{"formula": "a-InGaO (In:Ga = 1:5)", "case": "O atom (bonded to 3 Ga at 1.87 to 1.88 Å), melt-quench model no. 3, without defects", "xc": "r2SCAN with semicore states", "remark": "such values missed their lab check; a learned potential made the glass", "¹⁷O NMR quadrupolar coupling parameter C_Q [MHz]": 6.14}
{"formula": "amorphous In-Ga-Zn-O (In:Ga:Zn = 4:2:3)", "case": "O atom (bonded to 1 In, 1 Ga and 1 Zn; 2.96 Å from the defect) at an O vacancy (charge +2; the missing O was bonded to 2 In, 1 Ga and 1 Zn; nearest metals In at 2.1 Å, Zn at 2.3 Å, Ga at 2.5 Å, In at 2.7 Å and In at 3.4 Å)", "xc": "LAK on r2SCAN geometries", "remark": "such values missed their lab check; a learned potential made the glass", "¹⁷O NMR quadrupolar coupling parameter C_Q [MHz]": -5.02}